{"formula": "C substituting for O near the a-SiO2/a-InGaZnO4 interface", "case": "6.7 Å into the amorphous InGaZnO4 from interface 2", "xc": "TASK", "remark": "one site in one model; one charge is only metastable; the glass itself may hold the carrier; includes a wider rearrangement of the stack; an unsure charge correction; the same calculation in HSE06 missed its lab check", "+5/+4 trap level above the valence band edge of amorphous InGaZnO4 [eV]": -0.41}